Calculated properties

At the r2SCAN level, monoclinic Ag2GeS3 in Cc, no. 9 (+3% biaxial strain parallel to (001)) shows a me* of 0.17 m0.
At the PET-OMat-S (machine-learned potential) level, Cu2CrSiSe4 in I-42m (remark: without LO-TO splitting) shows a highest phonon wavenumber at q = 0 (without LO–TO splitting) of 379 cm-1.
According to r2SCAN, dhcp Al (+2.25% biaxial strain parallel to (0001)) has a lowest optical-branch frequency at the BZ center (negative for an imaginary mode) of 99.46 cm-1.
At the PBEsol+DMFT level, orthorhombic SrCuO2 (ε_[001] = -3.6%, uniaxial) shows a highest long-lived on-site d-electron moment in the paramagnetic (PM) phase of 0.792 μB and a largest unscreened (instantaneous) d-shell local moment of 0.921 μB.